Calculated properties

formula, symmetry, theory, remark, mixing enthalpy with respect to P4/mmm TaNbZn6 and P4/mmm TiNbZn6 [meV atom⁻¹]
TaTiNb2Zn12, I4/mmm, HSE06, doubtful: it includes the strain energy of another functional's geometry, -4.093